compound; symmetry; theory; nearest neighbours (Ag–Au) [Å]; nearest neighbours (Ba–Au) [Å]
BaAgAu₃; Cmcm; r2SCAN; 2.70; 3.39